Calculated properties

With r2SCAN, we obtain for the (010) surface plane of Ba2F5 (space group Ibam) (F-terminated, with Ba beneath) a m_loc of the uppermost F sites of 0.48 μB.
Calculations on the (011) surface of VRh2Zn (space group Pmmm) (ending in 2 Rh over VZn) with r2SCAN yield a m_loc of the uppermost V sites of 1.51 μB.
Calculations on the (111) surface of rock-salt EuS (space group Fm-3m) (ending in half a plane of Eu over S) with r²SCAN+rVV10 yield a m_loc of the uppermost Eu sites of 6.81 μB.
Calculations on the (110) surface plane of monoclinic Ba2CoSi2O7 (O-terminated, with O and Si beneath) with r²SCAN+U yield a m_loc of the uppermost Co sites of 2.50 μB.
Calculations on the (011) surface plane of K2MnP2S6 (space group P21/c) (KS2-terminated, with K beneath) with r²SCAN+rVV10 yield a m_loc of the uppermost Mn sites of 4.37 μB.
Calculations on the (110) surface plane of cubic FeGe (Ge-terminated, with Ge and Fe beneath) with r2SCAN yield a m_loc of the uppermost Fe sites of 2.68 μB.
With r2SCAN, we obtain for the (103) surface plane of V3Mn2Ru (space group P4/mmm) (V3Mn2Ru-terminated, with V3Mn2Ru beneath) a m_loc of the uppermost Mn sites of 3.42 μB and a m_loc of the uppermost Ru sites of 0.75 μB.
With r²SCAN+U, we obtain for the (20-1) surface of Sr2Ti6O13 (space group C2/m) (ending in O over O and Sr) a m_loc of the uppermost Ti sites of 0.63 μB.
Calculations on the (100) surface plane of Na2Mn(NH2)4 (space group P21/c) (terminated by 2 H, with a half-occupied layer of H, a half-occupied layer of N, N, a half-occupied layer of H and NaMn beneath) with r2SCAN yield a m_loc of the uppermost Mn sites of 3.96 μB.
With r2SCAN, we obtain for the (0001) surface plane of A-Gd2O3 (O-terminated, with Gd beneath) a m_loc of the uppermost Gd sites of 6.84 μB.
Calculations on the (010) surface plane of BaCuO2 (space group Cmcm) (Ba-terminated, with 2 O beneath) with r2SCAN yield a m_loc of the uppermost Cu sites of 0.57 μB.
With r²SCAN+U, we obtain for the (10-14) surface plane of CrWF6 (space group R-3) (F-terminated, with F and CrWF2 beneath) a m_loc of the uppermost Cr sites of 3.03 μB and a m_loc of the uppermost W sites of 0.83 μB.
Calculations on the (3-2-12) surface plane of Mn4Co3 (space group R-3) (Mn4Co3-terminated, with Mn4Co3 beneath) with r2SCAN yield a m_loc of the uppermost Co sites of 1.78 μB.
Calculations on the (12-1) surface of AgCoF6 (space group P-1) (ending in 0.5 F (out of AgCoF2) over 0.5 F (out of 2 F), 0.5 F (out of 2 F), half a plane of AgCoF2, 1.5 F (out of 2 F), 1.5 F (out of 2 F), AgCoF1.5 (out of AgCoF2) and 2 F) with r²SCAN+U+rVV10 yield a m_loc of the uppermost Co sites of 2.89 μB.
Calculations on the (100) surface plane of SnVO(PO4) (space group P-1) (O-terminated, with Sn beneath) with r²SCAN+U yield a m_loc of the uppermost V sites of 1.50 μB.
With r2SCAN, we obtain for the (110) surface plane of Co3Al2B2 (space group Cmmm) (Al-terminated, with B beneath) a m_loc of the uppermost Co sites of 1.08 μB.
With r2SCAN, we obtain for the (10-11) surface plane of Ca2MnPt3 (space group R-3m) (terminated by a half-occupied layer of Pt, with Ca beneath) a m_loc of the uppermost Mn sites of 4.00 μB.
With r2SCAN, we obtain for the (001) surface plane of low-temperature Co3Sn2 (Sn-terminated, with 3 Co beneath) a m_loc of the uppermost Co sites of 1.79 μB.
Calculations on the (100) surface plane of CrThS3 (space group Pnma) (terminated by 2 S, with Th and S beneath) with r2SCAN yield a m_loc of the uppermost Cr sites of 3.21 μB.
Calculations on the (100) surface of U2O2Cl5 (space group Cmmm) (ending in 2 Cl over U2O2Cl) with r2SCAN yield a m_loc of the uppermost U sites of 1.12 μB.
With r2SCAN, we obtain for the (0001) surface plane of hexagonal close-packed Ni (Ni-terminated, with Ni beneath) a m_loc of the uppermost Ni sites of 0.87 μB.
With r2SCAN, we obtain for the (10-10) surface of Cr6C2N (space group P-31m) (ending in half a plane of Cr2N over Cr2C) a m_loc of the uppermost Cr sites of 2.25 μB.
Calculations on the (0001) surface plane of Fe3Ga2 (space group R-3m) (terminated by a half-occupied layer of Fe, with Ga beneath) with r2SCAN yield a m_loc of the uppermost Fe sites of 2.85 μB.
With r2SCAN, we obtain for the (001) surface plane of Ag6BiF12 (space group P-1) (Ag-terminated, with F and AgF beneath) a m_loc of the uppermost Ag sites of 0.12 μB.